Calculated properties

Calculations on orthorhombic LuWO4 (Cmmm) with DFT (LDA) yield a density of states within about 0.2 eV of the Fermi level of 0.471 states/eV per atom.